Calculations on the transition state for conversion of RuCl4 and N2H4 into Ru(NH2NH)Cl3 and HCl by homogeneous vapor-phase protonolysis (singlet path) with ωB97X-D3(BJ) (remark: spin-contaminated) yield a H-Cl distance (forming bond) of 1.46 Å and a H-Cl Mayer bond order (forming bond) of 0.66.
Calculations on hexagonal SiC (P63mc, no. 186) (6H polytype, in tension along [2-1-10], other stresses relaxed) with r2SCAN meta-GGA yield a true tensile stress (at 15% tensile strain) of 48.7 GPa, a true tensile stress (at 17.5% tensile strain) of 52.5 GPa, a true tensile stress (at 20% tensile strain) of 55.4 GPa, a true tensile stress (at 22.5% tensile strain) of 57.4 GPa, a true tensile stress (at 25% tensile strain) of 58.4 GPa and a true tensile stress (at 27.5% tensile strain) of 58.9 GPa.
With HISS + transition-state theory with a kT/h prefactor, we obtain for O-vacancy defect near the interface of an amorphous HfO2 film on amorphous SiO2 (model #2) (5.3 Å into the amorphous SiO2 from interface 1, total charge 0, reaction: Si-Si + H2O → Si-OH + H-Si) (remark: one path at one site in one model; not checked against measurements) a log10 of the zero-point-corrected forward rate per second (at 125 °C) of 0.0, a log10 of the zero-point-corrected forward rate per second (at 400 °C) of 5.5, a log10 of the zero-point-corrected reverse rate per second (at 125 °C) of -24.6 and a log10 of the zero-point-corrected reverse rate per second (at 400 °C) of -9.0.
With harmonic transition-state theory on rev-vdW-DF2, we obtain for CH2CN* → CHCN* + H* on Co/Si-terminated CoSi2(110) (remark: this method missed its lab check on barriers) a log10 of the forward rate constant in s⁻¹ (200 °C) of 7.5, a log10 of the forward rate constant in s⁻¹ (300 °C) of 8.5, a log10 of the forward rate constant in s⁻¹ (400 °C) of 9.2 and a log10 of the backward rate constant in s⁻¹ (300 °C, per site at unit coverages) of 8.6.
Calculations on the reaction Rh(MeCp)(chd)* + O* → Rh(MeCp)* + cyclo[CH(O)CHCH2CH2CHCH]* on Rh(211) precovered with 7.9 O per nm² (1.78 nm² cell, chd: 1,3-cyclohexadiene) with r²SCAN+rVV10//rev-vdW-DF2 (remark: the same calculation in rev-vdW-DF2 missed its lab check on clean surfaces' barriers; the energy of spin polarization is rev-vdW-DF2's; the layer rearranges into a higher form than its reference, and a lower one may exist; the barrier may be too low, as DFT didn't follow the whole path; an earlier saddle may be higher; the slab's lower magnetic state isn't used; it binds differently on the clean surface; the clean surface's cell may differ in width) yield an energy of the transition state less that on the clean surface, both relative to the gas of 2.45 eV.
With LDA on PBEsol geometries, we obtain for randomly placed Mg atoms on Al sites in cubic RhAl (Pm-3m, no. 221) (6.1 per 100 lattice sites, or 12% of the Al sites) a density of states at the Fermi level of 0.13 states/(eV atom).
With r²SCAN+rVV10 with spin–orbit coupling, we obtain for an adatom of Mg on free-standing monolayer 2H-MoSe2 (remark: such values missed their lab check) a transition level above valence band (+2/+1) of -0.70 eV, a transition level below conduction band (+2/+1) of 2.16 eV, a transition level relative to the vacuum level (+2/+1) of -6.18 eV, a transition level above valence band (+1/0) of 0.80 eV, a transition level below conduction band (+1/0) of 0.66 eV and a transition level relative to the vacuum level (+1/0) of -4.68 eV.
Calculations on the gas-phase ion-pair formation e⁻ + ZrH(iPr)3 → ZrH(iPr)2⁺ (rearranged) + iPr⁻ + e⁻ with B2GP-PLYP-D3(BJ)//ωB97X-D3(BJ) (remark: not checked against measurements) yield a thermochemical threshold energy at 0 K of 8.31 eV.
Calculations on As_Al in alpha-Al2O3 (net spin 1 μB at charge -3 and 0 μB at charge -4, in a metastable form at charge -3) with HISS (remark: one charge is never the lowest (negative U); an unsure charge correction; such values missed their lab check) yield a relaxation energy (charge -3, from the geometry of charge -4) of 1.67 eV, a Huang Rhys factor (charge -3, from the geometry of charge -4) of 54, an effective phonon energy (charge -3, along the -3/-4 configuration coordinate) of 25 meV, a relaxation energy (charge -4, from the geometry of charge -3) of 2.05 eV, a Huang Rhys factor (charge -4, from the geometry of charge -3) of 48 and an effective phonon energy (charge -4, along the -3/-4 configuration coordinate) of 37 meV.
Calculations on the elementary step AlH(CH3)2* → Al(CH3)2* + H* on IrAl(110) (Al/Ir termination, Ir precoverage 15.6 nm⁻²) (1.02 nm² cell) with optB88-vdW//rev-vdW-DF2 (remark: the same calculation in rev-vdW-DF2 missed its lab check on clean surfaces' barriers; an adsorbed state may be short-lived) yield a reverse activation barrier from the separately adsorbed products of 0.54 eV.
Calculations on the band of the symmetric Ru-C stretch of CH bonded to two C and Ru (2 modes per cell) at the reacting site after the step RuCp2 → Ru(C5H5)* + C5H5* on uncovered (0001) face of ruthenium (1.0 nm² cell) with r²SCAN+rVV10 (remark: not checked against measurements; the product may have lower forms) yield an infrared intensity (per cell, field normal to the surface) of 0.0 km/mol.
With B3LYP-D4/C-PCM, we obtain for the third transition state in the aqueous cleavage of the Si-C bond of SiF3-CH2NH2 (a cluster model of a low-k film, as made or after a plasma) by OH⁻ (3 further explicit waters, etchant at 1 mol/L, associative path; at this point: Si-C breaks and H transfer) a Si-C distance (bond to the leaving group) of 2.762 Å and a magnitude of the imaginary frequency of 244 cm-1.
With transition-state theory on RPBE//r²SCAN+rVV10, we obtain for the etch step (*N)(*O)2Si(NH2) + H2O(g) → (*N)(*O)2Si(OH) + NH3(g) (H2O replacing NH2) on a-Si2N2O with coverages of 1.7 nm⁻² for NH2, 3.4 nm⁻² for OH and 3.4 nm⁻² for NH (at the Si that starts bonded to O at 1.63, O at 1.64, N at 1.71 and N at 1.72 Å, whose 1.71 Å bond breaks, 1.18 nm² cell) (remark: r2SCAN+rVV10 missed its lab check on barriers; its edge-sharing tetrahedra may be unusually reactive; one patch of a glass that a learned potential made; one site of one small amorphous model; the surface is metastable, as it has a lower form) a log10 of the rate of crossing the barrier in s⁻¹ (from the gas at 1 Torr, per free site, 250 °C) of -7.9, a log10 of the rate of crossing the barrier in s⁻¹ (from the gas at 1 Torr, per free site, 600 °C) of -4.1, a log10 of the rate constant of crossing the barrier in s⁻¹ (from the adsorbed state, 25 °C) of -7.0 and a log10 of the rate constant of crossing the barrier in s⁻¹ (from the adsorbed state, 250 °C) of 1.6.
Calculations on an isolated Co adatom on Al(111) whose top layer contains Ru at a fraction of 1/4 with r²SCAN+rVV10 (remark: a lower site may have been missed; the adatom is metastable, as it's lower once it enters or rearranges the surface; functionals disagree on its spin; the added element's arrangement is assumed) yield a distance to the nearest Al atom (at its lowest site) of 2.41 Å, a height above the clean surface's outermost atom (at its lowest site) of 1.66 Å and a magnitude of its Hirshfeld spin moment (at its lowest site) of 1.99 μB.
Calculations on a surface Zn atom (bonded to 3 O, and to N of the adsorbate; 1.2 Å below the adsorbate-free surface's top heavy atom; one of 2 alike) beside the adsorbed product of the step OH* + NH3 → NH2* + H2O on hydroxylated wurtzite ZnO(0001) with a bridging OH density of 5.6 × 10¹⁴ cm⁻² (coverage 0.92 per nm²) with r²SCAN ΔSCF on r²SCAN+rVV10 geometries (remark: the slab has an unscreened polarization field; the product may have lower forms) yield a final-state (screening) part of the Zn 2p3/2 shift (relative to the substrate's own line) of 0.03 eV.
With r²SCAN+rVV10, we obtain for a gain peak (mostly the C-H stretch of CH2 bonded to C and N; the higher in wavenumber of 2 such) in the infrared difference spectrum (after less before, reacting groups only, field normal to the surface, 20 cm-1 line width) of the step O-H* + SiMe3(NC4H8) → O-SiMe2(NC4H8)* + CH4 on SiO2 (amorphous, surface OH: 4.1 nm⁻²) (1.5 nm² cell) (remark: not checked against measurements; one small patch, and a learned potential made the glass; the product may have lower forms) an infrared intensity gained (per cell, as that of one line of the same height) of 8.6 km/mol.